DFT results

Formula; System; Method; Remark; Result
clean GaN(0001)-2×2 with Ga adatoms; "reaction PH3(g) → PH2* + H* (dissociative adsorption; PH2 goes to the Ga rest atom and H to the Ga adatom) at an adatom and the nearest rest atom (bare Ga and bare Ga), 1.05 nm² cell"; r²SCAN+rVV10; -; "Bader charge on the reacting P atom in the transition state 0.83 e; Bader charge on the reacting H atom in the transition state -0.11 e"
clean InP(110) slab; "reaction AsH3(g) → AsH2* + H* (dissociative adsorption; AsH2 goes to the In atom and H to the P atom) at two bonded surface atoms (bare In and bare P), A_cell = 1.47 nm²"; r²SCAN+rVV10; charges from the smooth valence density; "net Bader charge of the reacting P at the TS -0.78 e; net Bader charge of the reacting In at the TS 0.87 e; net Bader charge of the reacting As at the TS 0.29 e; net Bader charge of the reacting H at the TS 0.03 e"